Calculated properties

1. monoclinic AlB3N3P (No. 8): DFT (PBEsol) cell volume per atom 9.9 Å^3/atom
2. rhombohedral RhCo(11-20) surface (No. 166), 7.8 Å thick film: DFT (PBEsol) surface energy γ 2.63 J m⁻²
3. orthorhombic Ga3PAs2 (No. 44): MACE-MPA-0 (machine-learned potential) cell volume per atom 22.6 Å^3/atom
4. orthorhombic AgCuAl2(110) surface (No. 47), 10.2 Å thick film: PW91 (remark: doubtful: it includes the strain energy of another functional's geometry) surface energy γ 0.80 J m⁻²
5. Gd2O3, thin film exposing the (0001) face, ≈12-Å-thick layer: DFT (PBEsol) a 3.705 Å, ⟨d_NN⟩ 2.300 Å, vertical height h between the lowest and highest atoms 10.01 Å
6. monoclinic Bi2SbAsSeTe5 (No. 6), ultrathin sheet, layer count 1: PBE+D4 cleavage energy 0.45 J m⁻²
7. ThCr2Si2-type BaPd2As2, potassium substituting for barium (K_Ba), on 1 of 5 sublattice sites: r²SCAN+rVV10 (remark: doubtful: it includes the strain energy of another functional's geometry) substitution energy 1.92 eV
8. triclinic ordered Ge0.3Si0.7 (No. 1), neutral hydrogen interstitial (H_i), 30-atom simulation cell: DFT (PBE) largest displacement of a host atom 0.521 Å